Simulation summary

With r2SCAN, we obtain for InZn2CdPt4Ba4 (space group P222, orthorhombic) a surface energy γ of the lowest-energy face in its most stable termination of 0.30 J m⁻² and an electron work function for the energetically most favorable surface orientation and termination of 1.87 eV. Calculations on AlCr4B5 (space group Cmcm, orthorhombic) (element: Al) with r2SCAN yield a surface energy γ of the lowest-energy face in its most stable termination of 1.78 J m⁻² and a proportion of aluminum on the lowest-energy crystal face as viewed from above of 88 %.